Calculated properties

amorphous In-Ga oxide (In:Ga = 1:2), O atom (bonded to 1 In and 2 Ga at 1.82 to 2.08 Å), defect-free, quenched sample 3 by HSE06 on r2SCAN geometries (remark: such values missed their lab check; a learned potential made the glass) → ¹⁷O quadrupole coupling constant (C_Q) 4.56 MHz
amorphous gallium zinc oxide with an atomic Ga:Zn ratio of 5:1, O atom (bonded to 3 Ga; 3.65 Å from the defect) at interstitial H (charge -1; as H on metal; nearest metals Ga at 1.6 Å, Zn at 1.9 Å, Ga at 3.0 Å, Ga at 3.2 Å and Ga at 3.2 Å) by r²SCAN (remark: such values missed their lab check; a learned potential made the glass; usually not the lowest form at this charge) → ¹⁷O quadrupole coupling constant (C_Q) 6.00 MHz, electric-field-gradient (EFG) asymmetry η 0.24
amorphous InGaZnO_x (In/Ga/Zn molar ratio 1/1/4), O atom (bonded to 1 In, 1 Ga and 2 Zn; 3.04 Å from the defect) at interstitial H (charge +1; as a hydroxyl; nearest metals Zn at 2.3 Å, Ga at 2.4 Å, Zn at 2.5 Å, Ga at 2.6 Å and Zn at 3.1 Å) by r²SCAN (remark: such values missed their lab check; a learned potential made the glass; includes a lasting rearrangement of the glass) → ¹⁷O quadrupole coupling constant (C_Q) 1.92 MHz, electric-field-gradient (EFG) asymmetry η 0.89
amorphous In-Ga-Zn oxide (In:Ga:Zn = 3:2:1), O atom (bonded to 2 In, 1 Ga and 1 Zn; to 1 In, 1 Ga and 1 Zn without the defect; 2.71 Å from the defect) at an O vacancy (charge +2; the missing O was bonded to 1 In and 2 Ga; nearest metals Ga at 1.7 Å, In at 2.3 Å, Ga at 2.9 Å, Ga at 3.0 Å and In at 3.5 Å) by r²SCAN (remark: such values missed their lab check; a learned potential made the glass; the sign means little, as η is near 1) → ¹⁷O quadrupole coupling constant (C_Q) 4.49 MHz, electric-field-gradient (EFG) asymmetry η 0.99
amorphous In2O3, O atom (bonded to 3 In; 2.85 Å from the defect) at an O vacancy holding two H (charge +2; as one H on metal and a hydroxyl; the missing O was bonded to 4 In; nearest metals In at 2.0 Å, In at 2.3 Å, In at 2.4 Å, In at 2.9 Å and In at 4.0 Å) by HSE06 on r2SCAN geometries (remark: such values missed their lab check; a learned potential made the glass; the sign means little, as η is near 1) → ¹⁷O quadrupole coupling constant (C_Q) 4.72 MHz
amorphous gallium zinc oxide with an atomic Ga:Zn ratio of 1:2, O atom (bonded to 3 Ga at 1.87 to 1.89 Å), quenched sample no. 3, free of defects by HSE06 on r2SCAN geometries (remark: such values missed their lab check; a learned potential made the glass) → ¹⁷O quadrupole coupling constant (C_Q) 6.40 MHz
amorphous indium zinc oxide with an atomic In:Zn ratio of 5:1, O atom (bonded to 3 In and 1 Zn; 2.58 Å from the defect) at an O vacancy holding one H (charge +1; as H on metal; the missing O was bonded to 3 In and 1 Zn; nearest metals In at 1.8 Å, In at 2.0 Å, Zn at 2.2 Å, In at 2.4 Å and In at 3.4 Å) by r²SCAN (remark: such values missed their lab check; a learned potential made the glass; includes a lasting rearrangement of the glass) → ¹⁷O quadrupole coupling constant (C_Q) 3.05 MHz, electric-field-gradient (EFG) asymmetry η 0.50
amorphous InGaZnO_x (In/Ga/Zn molar ratio 3/1/1), O atom (bonded to 3 In and 1 Ga; 3.71 Å from the defect) at interstitial H (charge +1; as a hydroxyl; nearest metals In at 2.4 Å, Zn at 2.6 Å, In at 2.6 Å, In at 2.9 Å and Ga at 3.0 Å) by LAK on r2SCAN geometries (remark: such values missed their lab check; a learned potential made the glass) → ¹⁷O quadrupole coupling constant (C_Q) 1.00 MHz
amorphous indium gallium oxide with an atomic In:Ga ratio of 2:1, O atom (bonded to 3 In and 1 Ga at 1.85 to 2.40 Å), quenched sample no. 6, free of defects by HSE06 on r2SCAN geometries (remark: such values missed their lab check; a learned potential made the glass) → ¹⁷O quadrupole coupling constant (C_Q) 2.34 MHz
amorphous indium gallium oxide with an atomic In:Ga ratio of 1:1, O atom (bonded to 3 In and 1 Ga at 1.88 to 2.35 Å), quenched sample no. 6, free of defects by HSE06 on r2SCAN geometries (remark: such values missed their lab check; a learned potential made the glass) → ¹⁷O quadrupole coupling constant (C_Q) 2.40 MHz
amorphous-phase Ga₂O₃, O atom (bonded to 3 Ga; 3.86 Å from the defect) at interstitial H (charge +1; as a hydroxyl; nearest metals Ga at 2.3 Å, Ga at 2.6 Å, Ga at 2.7 Å, Ga at 2.7 Å and Ga at 2.9 Å) by LAK on r2SCAN geometries (remark: such values missed their lab check; a learned potential made the glass) → ¹⁷O quadrupole coupling constant (C_Q) 4.59 MHz
amorphous-phase InGaZnO₄, O atom (bonded to 2 Ga and 3 Zn; to 2 Ga and 2 Zn without the defect; 3.16 Å from the defect) at an O vacancy with one H 2.7 Å away (charge -1; as H on metal; the missing O was bonded to 1 In and 3 Zn; the metals nearest to the vacant site are In at 1.4 Å, Zn at 2.2 Å, Zn at 2.4 Å, Zn at 3.0 Å and In at 3.2 Å) by HSE06 on r2SCAN geometries (remark: such values missed their lab check; a learned potential made the glass; metals trap two of the electrons, and in HSE06 such forms are almost never as stable as charge +1; includes a lasting rearrangement of the glass) → ¹⁷O quadrupole coupling constant (C_Q) -2.19 MHz